Ge4AsP3Se4 (space group P1, No. 1) by HSE06+D3(BJ) -> energy of mixing ΔE_mix (reference states: GeAsSe and GePSe, both in space group C2/m) 3.423 meV/atom